Simulation summary

A complex of an arsenic-on-boron antisite defect and carbon replacing arsenic in zinc-blende boron arsenide (charge state -1, C_3v symmetry) was studied in r2SCAN meta-GGA (remark: the cell may be too small; may depend on the cell's size and k-points), where its mean distance from C to 3 B neighbours (for the defect's C) equals 1.644 Å and its net spin moment equals 0 μB.